{"compound": "HfVSn", "space_group": "I4/mmm", "method": "r²SCAN+D3(BJ)-ATM+SOC", "volume per atom [A^3/atom]": 18.9}
{"compound": "YbPd2Si2", "space_group": "I4/mmm", "method": "DFT (r2SCAN)", "volume per atom [A^3/atom]": 17.0}